DFT results

formula  system  method  remark  adsorption energy relative to that on the clean surface (positive = destabilized) [eV]
N2O on Ir(111) with 7.8 preadsorbed Cl atoms per nm²  cell cross-section 1.03 nm^2  RPBE//rev-vdW-DF2  the same calculation in rev-vdW-DF2 missed its lab check on clean surfaces; the search may have missed a lower arrangement of the layer; it binds differently on the clean surface  -0.20
adsorbed RhCl3 on Rh(111) with preadsorbed CO at 9.9 per nm²  cell cross-section 1.01 nm^2  r²SCAN+rVV10//rev-vdW-DF2  the same calculation in rev-vdW-DF2 missed its lab check on clean surfaces; an adsorbed state may be short-lived; it may split as it lands; the slab's lower magnetic state isn't used  2.85
MoOCl4 adsorbed on Mo(110) precovered with 14.3 Al per nm²  1.12 nm² cell  RPBE//rev-vdW-DF2  the same calculation in rev-vdW-DF2 missed its lab check on clean surfaces; it may split as it lands; an adsorbed state may be short-lived; the clean surface was searched harder than the layer  1.34
CH2OH adsorbed on Ru(10-15) precovered with 1.8 (Cp) per nm²  1.69 nm² cell  optB88-vdW//rev-vdW-DF2  the same calculation in rev-vdW-DF2 missed its lab check on clean surfaces; the clean surface's cell may differ in width  0.38
SiH3SiHSiH3 adsorbed on Si-terminated C54-TiSi2(111) precovered with 1.7 C6H6 per nm²  1.82 nm² cell  r²SCAN+rVV10//rev-vdW-DF2  the same calculation in rev-vdW-DF2 missed its lab check on clean surfaces; an adsorbate has partly split; the clean surface's cell may differ in width  -0.04
Al(CH3)2 adsorbed on Al-terminated RuAl(100) precovered with 2.5 Me-amd per nm²  1.61 nm² cell, Me-amd: N,N'-dimethylacetamidinate  rev-vdW-DF2  this method missed its lab check on clean surfaces; the clean surface's cell may differ in width  0.17
Ta(CH3)3Cl2 adsorbed on the N(CH3)2-precovered Si-terminated TaSi2(10-12) surface (3.9 N(CH3)2/nm²)  cell cross-section 1.53 nm^2  rev-vdW-DF2  this method missed its lab check on clean surfaces; it binds differently on the clean surface  0.77
adsorbed H2 on Si-terminated Mo3Si(110) carrying 8.9 pre-adsorbed Cl per nm²  cell cross-section 1.35 nm^2  RPBE//rev-vdW-DF2  the same calculation in rev-vdW-DF2 missed its lab check on clean surfaces; it binds differently on the clean surface  0.17
SiH3Cl adsorbed at Ni/Si-terminated NiSi(111) with 1.9 nm⁻² of pre-adsorbed Me-amd  1.54 nm² cell, Me-amd: N,N'-dimethylacetamidinate  r²SCAN+rVV10//rev-vdW-DF2  the same calculation in rev-vdW-DF2 missed its lab check on clean surfaces; an adsorbed state may be short-lived; the search may have missed a lower arrangement of the layer; the clean surface's cell may differ in width  -0.08
Al(CH3CH(CH2)CH3)3 adsorbed on Al/Sc-terminated Al3Sc(111) precovered with 6.9 Br per nm²  2.03 nm² cell  rev-vdW-DF2  this method missed its lab check on clean surfaces; it binds differently on the clean surface  0.80
SiH3 at the Si-terminated (111) surface of CoSi2 precovered by 0.7 iPr-dad per nm²  1.49 nm² cell, iPr-dad: 1,4-diisopropyl-1,4-diazabutadiene  RPBE//rev-vdW-DF2  the same calculation in rev-vdW-DF2 missed its lab check on clean surfaces; the clean surface's cell may differ in width  -0.03
CH3 adsorption on CoSi(100) terminated by both Co and Si, bearing 1.9 preadsorbed ethylcyclopentadienyl ligands per nm²  cell cross-section 1.56 nm^2  r²SCAN+rVV10//rev-vdW-DF2  the same calculation in rev-vdW-DF2 missed its lab check on clean surfaces; the slab's lower magnetic state isn't used; the clean surface's cell may differ in width  0.10
adsorbed Al(CH3)3 on Al-terminated Al3Ti(110) carrying 15.0 pre-adsorbed F per nm²  cell cross-section 1.4 nm^2  rev-vdW-DF2  this method missed its lab check on clean surfaces; the surface itself rearranges; an adsorbed state may be short-lived; the layer has a lower arrangement that the search missed; may include a further rebuilding of the surface; it binds differently on the clean surface  0.20
SiHI2_ad on the Si termination of tetragonal WSi2(112) already bearing O adatoms at an areal density of 12.9 nm⁻²  cell cross-section 1.24 nm^2  rev-vdW-DF2  this method missed its lab check on clean surfaces; the surface itself rearranges; an adsorbed state may be short-lived; may include a further rebuilding of the surface  0.72
SiH3Cl adsorbed on Si-terminated tetragonal MoSi2(112) precovered with 3.6 (Cp) per nm²  1.65 nm² cell  optB88-vdW//rev-vdW-DF2  the same calculation in rev-vdW-DF2 missed its lab check on clean surfaces; the search may have missed a lower arrangement of the layer; the clean surface's cell may differ in width  -0.01
IrCl3 adsorbed on Si-terminated IrSi(011) (axes b < a < c) precovered with 7.6 CH3 per nm²  cell cross-section 1.57 nm^2  r²SCAN+rVV10//rev-vdW-DF2  the same calculation in rev-vdW-DF2 missed its lab check on clean surfaces; the layer rearranges into a higher form than its reference, and a lower one may exist; it may split as it lands; a bond is so stretched that an adsorbate may be little more than its pieces; an adsorbed state may be short-lived  2.39